Calculated properties

1. manganese-doped InP (F-43m) with a dopant concentration of 6.1×10²⁰ atoms/cm³ (3.12% of the indium replaced), periodic charge-neutral dopants, lattice of the undoped crystal from vdW-corrected r2SCAN (rVV10), site point group -43m, no spin-orbit coupling: TASK on r²SCAN geometries (remark: not checked against measurements) zone-folding-corrected Fermi velocity ratio v_F(doped)/v_F(undoped band) 0.94, unfolded spectral weight at the Fermi wave vector k_F 83 %, Mn contribution to the band at the Fermi level 7.9 %, fraction of the band on the replaced host atom prior to doping, at the Fermi surface 0.8 %
2. ordered Hf₀.₅Zr₀.₅O₂ (space group Pc, monoclinic), Si atom occupying a Hf lattice site, total magnetic moment 1 μB for q = -1 and 0 μB for q = -2: r2SCAN (remark: a lower electronic state was found; such barriers missed their lab check, and real ones can be far lower) electron capture barrier E_b (classical, CCD, initial charge state q = -1) 0.15 eV, Marcus barrier for electron capture in charge state -1 0.16 eV
3. BP (space group F4̄3m, cubic), nitrogen on the phosphorus sublattice at the P-core 30° Shockley partial dislocation, Burgers vector 1/6⟨112⟩, line along ⟨110⟩, glide plane (111), core structure: glide set, with its core atoms paired along the line, one defect per 12.8 Å of line: r2SCAN (remark: this method missed its lab check in Si; includes the potential of a charged line, which depends on the cell) defect–dislocation interaction energy at E_F = E_g/2 above the VBM, attraction counted as positive, charge -1 at the core and 0 in bulk 1.12 eV
4. reaction AlH3(N(CH3)3)* → AlH3* + N(CH3)3* on Al/Ni-terminated NiAl(110) precovered with 1.2 iPr-dad per nm², 1.64 nm² cell, iPr-dad: 1,4-diisopropyl-1,4-diazabutadiene: RPBE//rev-vdW-DF2 (remark: the barrier may be too high, as the path starts above the reactants' lowest state) energy barrier for the surface reaction from the adsorbed initial state 0.76 eV, transition-state energy relative to the gas-phase reactant 0.64 eV
5. O on N's site with added H near the interface of Al2O3 on Al0.25Ga0.75N(0001), 3.6 Å from the Al₂O₃/Ga-face Al₀.₂₅Ga₀.₇₅N(0001) interface (interface 1), on the Al₀.₂₅Ga₀.₇₅N side: HSE06 (remark: one site in one model; not checked against measurements) binding energy of H relative to a free H atom (positive if bound), charge state 0 before and after binding 2.27 eV, H binding energy E_b (free-atom reference, E_F at the Al₀.₂₅Ga₀.₇₅N VBM, positive = bound) 2.82 eV, E_b vs. free H atom (E_F = E_v + E_g/2 in Al₀.₂₅Ga₀.₇₅N, > 0 if bound) 0.96 eV, H binding energy E_b (free-atom reference, positive if bound, E_F at the Al₀.₂₅Ga₀.₇₅N CBM) 1.99 eV
6. clean anatase TiO₂(101) surface, C atom (bonded to 2 O and C) of intact adsorbed acetic acid, areal coverage of 0.86 per square nanometer: PBEsol ΔSCF on r²SCAN+rVV10 geometries (remark: less sure, as electrons probably drifted into a level that the hole pulls down) binding energy E_b of the carbon 1s level with respect to the vacuum level of the surface without adsorbates (calibrated to one measured line) 294.69 eV
7. exchange reaction GaH(C₂H₅)₂(g) + SiH₄(g) → GaH₂(C₂H₅)(g) + SiH₃CH₂CH₃(g): ωB97X-D3(BJ) singlet TS entropy relative to isolated reactants (T = 298 K, p = 1 bar) -170.2 J/(mol K), ZPE correction to the singlet barrier height measured from the isolated reactants 13.4 kJ mol⁻¹
8. (111) face of bare palladium, ordered monolayer of the phosphonic acid C12H27O3P (R-PO(OH)2 → RPO3H* + ½ H2, R = dodecyl), 5.09 × 10¹⁴ molecules/cm², 1 per cell: optB88-vdW on rev-vdW-DF2 geometries (remark: not checked against measurements; r2SCAN+rVV10's magnetism here may be an artefact) grafting energy per molecule from the vapour onto the ungrafted surface (favourable when negative) -2.28 eV
9. amorphous form of In₂O₃, H atom (neighbours In at 1.88 Å (which has 4 O), In at 1.95 Å (5 O); nearest O at 2.48 and 2.62 Å) at an O vacancy holding one H (charge +1; as H on metal; the missing O was bonded to 3 In; nearest metals In at 2.1 Å, In at 2.2 Å, In at 2.3 Å, In at 3.1 Å and In at 3.2 Å): r2SCAN (remark: such values missed their lab check, which had only other elements; a learned potential made the glass) NQCC C_Q for ²H 0.053 MHz, electric-field-gradient (EFG) asymmetry η 0.19
10. gaseous TaF4Cl, name: chlorotetrafluorotantalum: G0W0@ωB97X-D3(BJ)//ωB97X-D3(BJ) (remark: not checked against measurements) E_B of occupied level 7 (numbered from the HOMO, degenerate levels grouped) 15.8 eV, E_B of occupied level 8 (numbered from the HOMO, degenerate levels grouped) 16.2 eV, E_B of occupied level 9 (numbered from the HOMO, degenerate levels grouped) 16.9 eV, E_B of occupied level 10 (numbered from the HOMO, degenerate levels grouped) 17.5 eV, E_B of occupied level 11 (numbered from the HOMO, degenerate levels grouped) 17.6 eV, E_B of occupied level 12 (numbered from the HOMO, degenerate levels grouped) 18.1 eV
11. amorphous Ga2O3, reaction Ga-O + H2S → Ga-SH + H-O of one molecule with one Ga-O bond, at one 2.01 Å bond picked as typical, with the attacked Ga bonded to 6 O, and the leaving O to 3 Ga at angles of 107° and 131° to the bond: r²SCAN+rVV10 (remark: this method missed its lab check on reaction energies; a learned potential made the glass; other bonds change too; the search is unsure in glasses with a metal) reaction free energy (25 °C, 1 bar of each gas) 1.88 eV, reaction free energy (400 °C, 1 bar of each gas) 2.55 eV, reaction free energy (900 °C, 1 bar of each gas) 3.40 eV
12. Nb diffusion along the Σ17 (530)[001] symmetric tilt grain boundary in bcc Mo: PBEsol (remark: the same calculation in r2SCAN missed its lab check; may depend on the cell's width) Nb interstitial(cy) migration barrier along [35̄0] 2.01 eV
13. gaseous LuOF, name: fluorooxolutetium: binary-encounter-Bethe (BEB) theory on G0W0 levels//ωB97X-D3(BJ) (remark: not checked against measurements) total electron-impact ionization cross section at 10 eV 0.172 Å², total electron-impact ionization cross section at 12 eV 0.713 Å², total electron-impact ionization cross section at 15 eV 1.61 Å², total electron-impact ionization cross section at 20 eV 3.13 Å², total electron-impact ionization cross section at 30 eV 5.16 Å², total electron-impact ionization cross section at 50 eV 7.18 Å²
14. otherwise adsorbate-free AlN(101̄0) surface, reaction Ga(CH3)3(g) + NH2* → NH(Ga(CH3)2)* + CH4(g) (exchange with a surface group; the two bonds swap partners) at a surface Al atom, neighbouring N capped by H, 1.23 nm² simulation cell: r²SCAN+rVV10 (remark: not checked against measurements; the reference surface relaxed to a lower form; the surface rearranged as it relaxed) binding energy before reaction (negative if bound) -1.80 eV
15. Ru(0001), with a full layer of H in fcc hollows, In atom (bonded to 3 Cl, and to Ru of the surface) of intact adsorbed InCl3, coverage 0.99 per nm²: PBEsol ΔSCF on r²SCAN+rVV10 geometries (remark: its lab check passed, but had no case like this; its calibration, in a metal, may not carry over) BE(In 3d5/2) relative to the Fermi edge with single-line experimental calibration 444.02 eV
16. 0°-aligned GeI₂ bilayer with AbC-BcA stacking order, stacking sequence read from the bottom up, capital letters denote anions: rev-vdW-DF2 (remark: not checked against measurements; sensitive to the choice of valence shells) ΔE relative to AbC AbC stacking 5.05 meV per unit cell, d_int (distance between the layers' facing atomic planes) 3.407 Å
17. N dopant at the O site of amorphous Ga-Zn-O with cation ratio Ga:Zn = 1:1, at an O site with original Ga–O bonds of 1.85 and 1.89 Å and Zn–O bonds of 2.12 and 2.25 Å: r2SCAN (remark: a learned potential made the glass; not checked against measurements, and a related check on crystals missed; the RPA puts such levels lower in energy; one site in one model) E_CBM - E(-/+) 1.27 eV
18. a-InGaZnO (In:Ga:Zn = 1:1:4), In atom (with a share of the trapped electrons; neighbours O at 2.17, 2.28, 2.29 and 2.44 Å; H at 2.02 Å; nearest metal In at 2.80 Å; 2.02 Å from the defect) at an O vacancy with one H 3.6 Å away (charge -1; as H on metal; the missing O was bonded to 2 In and 2 Zn; the metals nearest to the vacant site are In at 1.8 Å, In at 2.1 Å, Zn at 2.3 Å, Zn at 2.4 Å and In at 3.5 Å): HSE06 ΔSCF on r²SCAN geometries (remark: not checked against measurements; a learned potential made the glass; it may ionize in a larger cell; metals trap two of the electrons, and in HSE06 such forms are almost never as stable as charge +1; without the cell's charged background, about 0.2 eV higher per unit of positive charge) In 3d XPS binding energy shift vs. the mean over In atoms in the defect-free film -0.71 eV
19. a-InGaZnO (In:Ga:Zn = 5:1:6), In atom (bonded to 5 O at 2.10 to 2.35 Å), defect-free quenched configuration #7: HSE06 on r²SCAN geometries (remark: such values missed their lab check, which had only other elements; a learned potential made the glass) ¹¹⁵In NMR quadrupolar coupling parameter C_Q -232 MHz
20. gas-phase reaction [ZnHMe]2 → 2 ZnHMe: a collision-limit estimate on PBE0-D3(BJ) (remark: not checked against measurements) upper-bound log10 k(p→∞) at 200 °C, with k in s⁻¹ 11.5, upper-bound log10 k(p→∞) at 300 °C, with k in s⁻¹ 12.4, upper-bound log10 k(p→∞) at 400 °C, with k in s⁻¹ 13.1
21. Ge(100)-(2×1), with one SH and one H on each dimer, and every SH on the same side of the row, gain peak (mostly the antisymmetric C-H stretch of CH3 bonded to Si) in the infrared difference spectrum (after less before, reacting groups only, field normal to the surface, 20 cm-1 line width) of the step S-H* + SiMe3(NMe2) → S-SiMe3* + HNMe2, 1.3 nm² cell: r²SCAN+rVV10 (remark: not checked against measurements; the product may have lower forms) IR intensity gained per cell (single-line equivalent at equal height) 11 km/mol
22. amorphous In-Ga oxide (In:Ga = 1:5), Ga atom (bonded to 5 O; 3.90 Å from the defect) at an O vacancy with one H 2.2 Å away (charge -1; as H on metal; the missing O was bonded to 3 Ga; the metals nearest to the vacant site are Ga at 1.5 Å, Ga at 1.6 Å, Ga at 2.2 Å, In at 3.2 Å and Ga at 3.4 Å): HSE06 on r²SCAN geometries (remark: such values missed their lab check; a learned potential made the glass; metals trap two of the electrons, and in HSE06 such forms are almost never as stable as charge +1) ⁷¹Ga quadrupolar coupling constant C_Q -17.1 MHz
23. SiO₂(101) (α-cristobalite, 4.9 single silanols/nm²), band of the antisymmetric Si-O stretch of O bonded to two Si (one mode per cell) at the reacting site before the step O-SiMe3* + AlCl3 → O-AlCl2* + SiMe3Cl (earlier: SiMe3(NMe2) binds at O-H and loses NMe2 as HNMe2), 1.6 nm² surface cell: PBEsol (remark: such values missed their lab check in r2SCAN+rVV10) wave number (harmonic) 1057 cm^-1
24. MoP (space group P-6m2), Si migration by the vacancy mechanism, on Mo's site, paired with a vacancy of Mo: r2SCAN (remark: not checked against measurements; a structure wasn't relaxed in its final electronic state) impurity–vacancy binding energy (positive if attractive) 0.70 eV
25. Co (space group Fm3̄m, cubic), Ti_Co–Ti_Co defect pair, supercell of 108 sites, pair 3.44 Å apart on sites 3.51 Å apart with 4 host neighbours in common, moments aligned parallel: PBEsol on rescaled r²SCAN geometries (remark: the same calculation in r2SCAN missed its lab check on indium's pairs in Cu and Ag) binding energy of the complex (positive if association is favoured) 0.052 eV
26. freestanding (111)-oriented ZrO₂ thin film 6 cation layers thick, cut from the ferroelectric orthorhombic Pca2_1 phase, polar axis c, with 1 × (OH⁻ added on the positive face and H⁺ added on the negative face), doped with 1 Ge for Zr per 46 Å² cell, dopants in the middle layers: r²SCAN on r²SCAN+rVV10 geometries (remark: not checked against measurements) Ge solution energy with rutile GeO₂ as reactant and monoclinic ZrO₂ as product 1.078 eV per Ge
27. extra Ir atom in borophosphosilicate glass with 3 B and 2 P per 14 Si, E_F = (E_VBM + E_CBM)/2: PBEsol on r²SCAN geometries (remark: not checked against measurements; the glass is a bond-switching model) most stable charge state 0.00 e
28. an adlayer of atomic O on Al/Cu-terminated η2-CuAl(001) (axes b < c < a), 1.23 nm² cell: rev-vdW-DF2 (remark: not checked against measurements; the surface itself rearranges; at best metastable in rev-vdW-DF2; may be far too high, as forms that rebuild the surface were set aside) mean energy of formation per adsorbate from O₂(g) at 10.6 per nm² -3.87 eV
29. interstitial Cu in amorphous Ta₃₉Al₁₄N₄₇, inserted into the largest voids, then relaxed, average over sites: PBEsol on r²SCAN geometries (remark: the same calculation in r2SCAN missed its lab check; a learned potential made the glass; an estimate, as the glass settled further at some sites; single hops understate the barrier to diffusion) solution energy at the transition state of the lowest-barrier hop (bulk Cu reference) 2.40 eV
30. cluster of 4 Pt atoms on a MoTe₂ monolayer, before reaction with the surface: PBEsol (remark: the same calculation in r2SCAN+rVV10 missed its lab check) energy of the heaped or upright form relative to the flat-lying form -0.70 eV
31. a-InGaZnO (In:Ga:Zn = 1:3:2), Zn atom (bonded to 4 O; to 5 O without the defect; 4.00 Å from the defect) at an O vacancy holding two H (charge 0; as two H on metals; the missing O was bonded to 1 Ga and 3 Zn; nearest metals Zn at 1.7 Å, Zn at 2.0 Å, Ga at 2.3 Å, Zn at 2.9 Å and Ga at 3.2 Å): LAK on r²SCAN geometries (remark: such values missed their lab check; a learned potential made the glass) nuclear quadrupole coupling constant C_Q of ⁶⁷Zn 25.8 MHz
32. DD process e⁻ + Pt(CO)₃(NC5H5) → Pt(CO)₃⁻ + NC5H5⁺ + e⁻ in the gas phase, py: pyridine: r²SCAN-D4//ωB97X-D3(BJ) (remark: not checked against measurements) 0 K thermochemical threshold energy 7.63 eV